amorphous InGaZnO4 (cooled at 270 K/ps), O atom (neighbours Ga at 1.88 Å (which has 4 O), Ga at 1.97 Å (5 O), In at 2.24 Å (5 O), In at 2.55 Å (6 O)), defect-free, quenched sample 3, 1 eV broadening, energy scale calibrated to ZnO's measured peak by LAK with a full core hole on r²SCAN geometries (remark: such values missed their lab check; a learned potential made the glass) → X-ray absorption onset E$_{onset}$ at the O K edge (0.25 Mb criterion) 532.34 eV, normalized first moment of the O K-edge XAS spectrum over 528–548 eV 538.41 eV, oxygen K-edge absorption peak energy (1st of 2 peaks) 535.0 eV, O K-edge photoabsorption peak location (no. 2 of 2) 544.1 eV